Formula & Symmetry & Theory & Remark & Hole conductivity effective mass (directional harmonic mean) [m₀] \\
\hline
Ca$_{3}$Ga$_{2}$As$_{4}$ & C2/c & MGGAC & - & 0.306 \\
KMgBiCl$_{6}$ & P312 & r²SCAN+D3(BJ)-ATM & doubtful & 5.292 \\
Sr$_{2}$ZrSnO$_{6}$ & C2/m & TASK & doubtful & 1.830 \\
Ba$_{2}$Ag$_{2}$SeTeH$_{2}$ & P4mm & DFT-r2SCAN & - & 0.713 \\